A Zn atom (bonded to 4 O; 2.94 Å from the defect) at an O vacancy with one H 3.8 Å away (charge -1; as H on metal; the missing O was bonded to 3 In and 1 Zn; the metals nearest to the vacant site are Zn at 1.8 Å, In at 1.8 Å, In at 2.2 Å, Zn at 2.9 Å and In at 3.2 Å) in a-InZnO (In:Zn = 2:1) was studied in DFT-r2SCAN (remark: such values missed their lab check; a learned potential made the glass; it may ionize in a larger cell; metals trap two of the electrons, and in HSE06 such forms are almost never as stable as charge +1), where its quadrupole coupling C_Q of ⁶⁷Zn equals 21.8 MHz and its field-gradient asymmetry η equals 0.76.
Within LAK on r2SCAN geometries, a Zn atom (bonded to 4 O; 3.34 Å from the defect) at an O vacancy with one H 3.6 Å away (charge -1; as H on metal; the missing O was bonded to 1 In, 2 Ga and 1 Zn; the metals nearest to the vacant site are Ga at 1.3 Å, In at 1.7 Å, Zn at 2.7 Å, Ga at 3.1 Å and Zn at 3.3 Å) in amorphous phase of In-Ga-Zn-O with 2:1:3 cation stoichiometry (remark: such values missed their lab check; a learned potential made the glass; metals trap two of the electrons, and in HSE06 such forms are almost never as stable as charge +1) is found to have a quadrupole coupling C_Q of ⁶⁷Zn of 16.3 MHz.
Within HSE06 on r2SCAN geometries, a Zn atom (bonded to 4 O; 3.98 Å from the defect) at interstitial H (charge -1; as H on metal; nearest metals Zn at 1.6 Å, Zn at 1.7 Å, In at 2.8 Å, Zn at 2.8 Å and Zn at 3.3 Å) in a-InZnO (In:Zn = 1:2) (remark: such values missed their lab check; a learned potential made the glass; usually not the lowest form at this charge) is found to have a quadrupole coupling C_Q of ⁶⁷Zn of -10.5 MHz.
Within LAK on r2SCAN geometries, a Zn atom (bonded to 4 O; 2.40 Å from the defect) at interstitial H (charge +1; as a hydroxyl; nearest metals Zn at 2.4 Å, Ga at 2.5 Å, Zn at 2.6 Å, Ga at 2.6 Å and Zn at 2.8 Å) in a-GaZnO (Ga:Zn = 1:5) (remark: such values missed their lab check; a learned potential made the glass) is found to have a quadrupole coupling C_Q of ⁶⁷Zn of 20.1 MHz.
Within LAK on r2SCAN geometries, a Zn atom (bonded to 4 O; to 5 O without the defect; 2.27 Å from the defect) at an O vacancy holding one H (charge -1; as H on metal; the missing O was bonded to 2 Ga and 2 Zn; nearest metals Zn at 1.3 Å, Ga at 1.9 Å, Ga at 2.4 Å, Zn at 2.5 Å and Zn at 2.9 Å) in amorphous phase of In-Ga-Zn-O with 1:1:4 cation stoichiometry (remark: such values missed their lab check; a learned potential made the glass; metals trap two of the electrons, and in HSE06 such forms are almost never as stable as charge +1) is found to have a quadrupole coupling C_Q of ⁶⁷Zn of 14.3 MHz.
Within LAK on r2SCAN geometries, a Zn atom (neighbours O at 1.90, 1.91, 2.05 and 2.09 Å; nearest metal Zn at 2.88 Å; 2.42 Å from the defect) at interstitial H (charge +1; as a hydroxyl; nearest metals Zn at 2.3 Å, Zn at 2.4 Å, Zn at 2.8 Å, Zn at 2.9 Å and In at 2.9 Å) in amorphous phase of In-Ga-Zn-O with 1:3:6 cation stoichiometry (remark: such values missed their lab check; a learned potential made the glass) is found to have a quadrupole coupling C_Q of ⁶⁷Zn of -20.4 MHz and a field-gradient asymmetry η of 0.67.
A Zn atom (bonded to 4 O; 3.34 Å from the defect) at interstitial H (charge -1; as a hydroxyl; nearest metals In at 2.4 Å, In at 2.6 Å, Zn at 2.6 Å, Zn at 2.8 Å and Ga at 2.9 Å) in amorphous InGaZnO4 generated with a cooling rate of 270 K/ps was studied in HSE06 on r2SCAN geometries (remark: such values missed their lab check; a learned potential made the glass; it may ionize in a larger cell; metals trap two of the electrons, and in HSE06 such forms are almost never as stable as charge +1; includes a lasting rearrangement of the glass), where its quadrupole coupling C_Q of ⁶⁷Zn equals -24.9 MHz.
A Zn atom (bonded to 4 O; to 5 O without the defect; 2.25 Å from the defect) at interstitial H (charge -1; as a hydroxyl; nearest metals Zn at 2.2 Å, Zn at 2.4 Å, In at 2.5 Å, Zn at 2.7 Å and In at 2.7 Å) in amorphous phase of In-Ga-Zn-O with 5:1:6 cation stoichiometry was studied in LAK on r2SCAN geometries (remark: such values missed their lab check; a learned potential made the glass; it may ionize in a larger cell; metals trap two of the electrons, and in HSE06 such forms are almost never as stable as charge +1), where its quadrupole coupling C_Q of ⁶⁷Zn equals 21.5 MHz.
A Zn atom (bonded to 4 O; 2.54 Å from the defect) at interstitial H (charge -1; as a hydroxyl; nearest metals Zn at 2.4 Å, Zn at 2.5 Å, Zn at 2.7 Å, Zn at 2.8 Å and In at 2.8 Å) in amorphous In-Zn oxide (In:Zn = 1:5) was studied in LAK on r2SCAN geometries (remark: such values missed their lab check; a learned potential made the glass; it may ionize in a larger cell; metals trap two of the electrons, and in HSE06 such forms are almost never as stable as charge +1; includes a lasting rearrangement of the glass), where its quadrupole coupling C_Q of ⁶⁷Zn equals 33.5 MHz.
Within HSE06 on r2SCAN geometries, a Zn atom (bonded to 4 O; 3.06 Å from the defect) at an O vacancy with one H 2.2 Å away (charge -1; as H on metal; the missing O was bonded to 1 Ga and 3 Zn; the metals nearest to the vacant site are Zn at 1.5 Å, Zn at 1.9 Å, Zn at 2.1 Å, Ga at 2.3 Å and Ga at 3.4 Å) in amorphous Ga-Zn oxide (Ga:Zn = 1:1) (remark: such values missed their lab check; a learned potential made the glass; the structure isn't a minimum in HSE06; metals trap two of the electrons; the sign means little, as η is near 1) is found to have a quadrupole coupling C_Q of ⁶⁷Zn of 21.5 MHz.
Within HSE06 on r2SCAN geometries, a Zn atom (bonded to 4 O; 3.02 Å from the defect) at interstitial H (charge +1; as a hydroxyl; nearest metals Zn at 2.2 Å, Ga at 2.5 Å, Zn at 2.5 Å, Zn at 2.9 Å and Ga at 3.0 Å) in a-GaZnO (Ga:Zn = 1:2) (remark: such values missed their lab check; a learned potential made the glass) is found to have a quadrupole coupling C_Q of ⁶⁷Zn of -19.9 MHz.
Within LAK on r2SCAN geometries, a Zn atom (bonded to 5 O at 2.00 to 2.17 Å) in amorphous phase of In-Ga-Zn-O with 5:1:3 cation stoichiometry (quenched sample no. 5, free of defects) (remark: such values missed their lab check; a learned potential made the glass) is found to have a quadrupole coupling C_Q of ⁶⁷Zn of -21.6 MHz.
A Zn atom (bonded to 4 O; 3.39 Å from the defect) at an O vacancy holding one H (charge +1; as H on metal; the missing O was bonded to 3 In; nearest metals In at 1.9 Å, In at 2.0 Å, In at 2.1 Å, Zn at 3.5 Å and In at 3.5 Å) in a-InZnO (In:Zn = 5:1) was studied in DFT-r2SCAN (remark: such values missed their lab check; a learned potential made the glass), where its quadrupole coupling C_Q of ⁶⁷Zn equals -24.1 MHz and its field-gradient asymmetry η equals 0.61.
A Zn atom (neighbours O at 2.00, 2.02 and 2.08 Å; H at 1.62 Å; nearest metal Zn at 2.68 Å; 1.62 Å from the defect) at an O vacancy with one H 3.0 Å away (charge -1; as H on metal; the missing O was bonded to 1 In and 3 Zn; the metals nearest to the vacant site are Zn at 1.4 Å, Zn at 1.5 Å, In at 2.1 Å, Zn at 2.5 Å and Zn at 3.2 Å) in a-InZnO (In:Zn = 1:3) was studied in LAK on r2SCAN geometries (remark: such values missed their lab check; a learned potential made the glass; it may ionize in a larger cell; metals trap two of the electrons, and in HSE06 such forms are almost never as stable as charge +1), where its quadrupole coupling C_Q of ⁶⁷Zn equals 28.8 MHz and its field-gradient asymmetry η equals 0.31.
Within LAK on r2SCAN geometries, a Zn atom (bonded to 4 O; 3.71 Å from the defect) at interstitial H (charge -1; as H on metal; nearest metals Zn at 1.6 Å, In at 2.1 Å, In at 2.6 Å, In at 3.0 Å and In at 3.4 Å) in amorphous In-Ga-Zn oxide (In:Ga:Zn = 2:1:2) (remark: such values missed their lab check; a learned potential made the glass; usually not the lowest form at this charge) is found to have a quadrupole coupling C_Q of ⁶⁷Zn of -19.2 MHz.
Within DFT-r2SCAN, a Zn atom (bonded to 3 O; to 4 O without the defect; 2.58 Å from the defect) at an O vacancy (charge 0; the missing O was bonded to 2 Ga and 1 Zn; nearest metals Ga at 1.5 Å, Ga at 1.7 Å, Zn at 2.6 Å, Zn at 3.2 Å and Ga at 3.6 Å) in a-GaZnO (Ga:Zn = 2:1) (remark: such values missed their lab check; a learned potential made the glass) is found to have a quadrupole coupling C_Q of ⁶⁷Zn of 55.6 MHz and a field-gradient asymmetry η of 0.18.
A Zn atom (bonded to 3 O; 3.62 Å from the defect) at an O vacancy holding one H (charge +1; as H on metal; the missing O was bonded to 2 Ga and 1 Zn; nearest metals Ga at 1.7 Å, Zn at 2.1 Å, Ga at 2.4 Å, Zn at 3.5 Å and Zn at 3.6 Å) in amorphous phase of In-Ga-Zn-O with 1:1:2 cation stoichiometry was studied in DFT-r2SCAN (remark: such values missed their lab check; a learned potential made the glass), where its quadrupole coupling C_Q of ⁶⁷Zn equals 53.6 MHz and its field-gradient asymmetry η equals 0.15.
Within LAK on r2SCAN geometries, a Zn atom (neighbours O at 1.91, 1.99 and 2.00 Å; H at 1.62 Å; nearest metal In at 3.01 Å; 1.62 Å from the defect) at an O vacancy with one H 3.9 Å away (charge -1; as H on metal; the missing O was bonded to 2 In and 1 Zn; the metals nearest to the vacant site are Ga at 1.1 Å, Zn at 1.8 Å, Zn at 2.0 Å, In at 3.3 Å and Zn at 3.4 Å) in amorphous phase of In-Ga-Zn-O with 3:1:1 cation stoichiometry (remark: such values missed their lab check; a learned potential made the glass; it may ionize in a larger cell; metals trap two of the electrons, and in HSE06 such forms are almost never as stable as charge +1) is found to have a quadrupole coupling C_Q of ⁶⁷Zn of 15.8 MHz and a field-gradient asymmetry η of 0.49.
Within DFT-r2SCAN, a Zn atom (bonded to 4 O; 2.30 Å from the defect) at interstitial H (charge -1; as a hydroxyl; nearest metals Zn at 2.3 Å, In at 2.5 Å, Zn at 2.5 Å, Zn at 2.7 Å and In at 3.0 Å) in a-InZnO (In:Zn = 1:1) (remark: such values missed their lab check; a learned potential made the glass; it may ionize in a larger cell; metals trap two of the electrons, and in HSE06 such forms are almost never as stable as charge +1; includes a lasting rearrangement of the glass) is found to have a quadrupole coupling C_Q of ⁶⁷Zn of -22.8 MHz and a field-gradient asymmetry η of 0.59.
A Zn atom (bonded to 4 O; 3.04 Å from the defect) at an O vacancy with one H 2.4 Å away (charge -1; as H on metal; the missing O was bonded to 3 Ga; the metals nearest to the vacant site are Ga at 1.4 Å, Zn at 2.0 Å, Ga at 2.3 Å, Zn at 3.0 Å and Ga at 3.2 Å) in amorphous phase of In-Ga-Zn-O with 1:2:1 cation stoichiometry was studied in HSE06 on r2SCAN geometries (remark: such values missed their lab check; a learned potential made the glass; metals trap two of the electrons, and in HSE06 such forms are almost never as stable as charge +1), where its quadrupole coupling C_Q of ⁶⁷Zn equals -20.6 MHz.